DFT results

* amorphous In-Ga-Zn-O (In:Ga:Zn = 2:1:3), O atom (bonded to 3 In and 1 Zn; 2.73 Å from the defect) at an O vacancy holding one H (charge -1; as H on metal; the missing O was bonded to 2 In and 1 Zn; nearest metals Zn at 1.8 Å, In at 2.1 Å, In at 2.3 Å, In at 3.3 Å and In at 3.4 Å): r²SCAN (remark: such values missed their lab check; a learned potential made the glass; metals trap two of the electrons, and in HSE06 such forms are almost never as stable as charge +1; includes a lasting rearrangement of the glass) NQCC C_Q for ¹⁷O 1.86 MHz, quadrupolar asymmetry 0.67